Ag2GaBO4 (#82), (100) facet, 9.7 Å film by MACE-MPA-0 (machine-learned potential) -> E_surf 0.83 J m⁻²
Zr3GeO8 (#121), point defect P_Ge, 1 in 4 by r²SCAN+rVV10 -> total spin moment ms of the cell 0.998 Bohr magnetons, largest single-site spin moment (m_max) 0.212 Bohr magnetons
VMn5Ga4 (#123), (110) facet, 6.0 Å film by DFT (LDA) (remark: doubtful) -> calculated band-gap energy 0.00 eV
L10 AuCu (#123), point defect Li_Cu, 1 in 16 by HISS -> DOS near EF (about ±0.4 eV) 0.219 states/eV per atom
CdSn2I6 (#12), isolated sheet, 1 layer by HSE06+D3 -> electron affinity χ 3.54 eV
MgTi2Nb (#123), (110) facet, 4.7 Å film by PBEsol+DMFT -> largest screened d-shell local moment in the paramagnetic phase 0.292 Bohr magnetons, instantaneous d-shell moment (maximum over sites) 1.836 Bohr magnetons, effective mass enhancement 1.241
Sc6IrAg5 (#71), neutral point defect V_Ag (site 2 of 3), 24-atom cell, from the pure elements by PET-MAD-S 1.6 (machine-learned potential) -> formation enthalpy 1.09 eV
Cs2Rb2Ag2PAs (#6) by DFT-HSE06 -> formation enthalpy -0.37 eV atom⁻¹
Pb2ZrTiO6 (#160), point defect Sb_Pb (site 2 of 2), 1 in 8 by DFT-r2SCAN -> total spin moment ms of the cell 1 Bohr magnetons, largest single-site spin moment (m_max) 0.182 Bohr magnetons
LiTbSe2 (#166), (11-20) facet, 4.0 Å film by DFT-PBEsol -> E_surf 0.70 J m⁻²
Hf3Cu4Si2 (P-62m), (10-10) surface, 5.4 Å film by DFT-HSE06 -> calculated band-gap energy 0.00 eV
RuGa2Al6 (#157), neutral point defect N_i, 27-atom cell by vdW-DF-cx -> DOS near EF (about ±0.4 eV) 0.302 states/eV per atom